r²SCAN predicts that a WCr3(110) slab (Fm-3m) (6.2 Å film) (remark: doubtful) has a magnetization M of 0.3 μB per atom.

HSE06 predicts that a RbNaPb2As2(11-20) slab (P3m1) (10.7 Å film) has a surface energy of 0.4 J m⁻².

GGA-PBEsol gives Zr3Ni8Al (Cm) a density of states N(E) averaged over approximately E_F ± 0.4 eV of 0.780 states/eV per atom.

GGA-PBEsol gives a neutral Ag-on-Zn antisite (site 3 of 3) in Sr2AgZn4Ga3 (P-4m2) (30-atom cell, from the pure elements) a formation energy of 0.2 eV.

GGA-PBEsol predicts that a substitutional Au impurity at the Co site (Au_{Co}) in CoGaGe (P4/nmm) (1 in 8) has a unit-cell edge length a of 3.981 Å, a lattice parameter c of 5.491 Å, an average of the 12 shortest interatomic distances from the doping site of 2.692 Å and an atomic volume change ΔΩ/Ω_0 of 3.865 %.

HSE06 predicts that a neutral S vacancy (site 2 of 2) in SrCu2GeS4 (P3221) (24-atom cell) has a calculated width of the largest electronic gap close to E_F of 2.390 eV and a calculated E_LUMO − E_HOMO of 2.390 eV. Experimentally, undoped SrCu2GeS4 (trigonal) has a band gap of 2.8 eV.

r²SCAN predicts that a V11Ir(001) slab (Immm) (18.7 Å film) has a mean nearest-neighbour (NN) spacing of 2.520 Å, a distance between the top and bottom atomic planes of the slab of 16.65 Å and a minimum interatomic distance of 2.452 Å.

GGA-PBEsol gives a Fe2Al(100) slab (I4/mmm) (5.7 Å film) a vacuum work function of 4.0 eV.

r²SCAN gives a L12 Fe3Pt(311) slab (Pm-3m) (4.4 Å film) a vacuum work function of 4.5 eV.

r²SCAN gives the (11-20) surface plane of calcium nitride (Ca3N2) (P-3m1) (9.6 Å film) a valence band maximum below the vacuum level of 2.9 eV.

SOGGA11 predicts that a substitutional C impurity at the Ge site (C_{Ge}) (site 3 of 3) in SnGe5Te6 (Pm) (1 in 10) (remark: doubtful: it includes the strain energy of another functional's geometry) has a substitutional energy of 4.4 eV.

GGA-PBEsol predicts that Ti2V2C3N (R-3m) (remark: without LO-TO splitting) has a top zone-centre optical mode of 726 cm⁻¹.

PET-OMAD-S (machine-learned potential) gives a substitutional Te impurity at the P site (Te_{P}) in TaCo2P2 (P-3m1) (1 in 12) a substitutional energy of 3.1 eV.

HSE06 predicts that a substitutional Zn impurity at the Ga site (Zn_{Ga}) (site 3 of 4) in Ga4AlPSb4 (R3m) (1 in 12) has a substitutional energy of 0.6 eV.

GGA-PBEsol predicts that the neutral Fe vacancy (Vac_{Fe}) in iron vanadate (FeVO4) (Imma) (24-atom cell) (remark: doubtful: the moment doesn't fit the electron count, so bands are partly filled on this k-mesh) has a net spin magnetization integrated over the cell of 4.356 μB and a largest on-site spin moment of 2.362 μB.

r²SCAN gives Cs2HfBrCl4I (I4mm) a c33 of 14.93 GPa, a c44 of 7.71 GPa, an energy of mixing ΔE_mix (reference states: Cs2HfBr5I and Cs2HfCl5I, both in space group I4mm) of -1.249 meV atom⁻¹, a Hill-averaged Poisson ratio of 0.265, a longitudinal wave speed c_L in a polycrystal of 2.185 km s⁻¹ and an aggregate shear-wave velocity V_S of 1.236 km s⁻¹.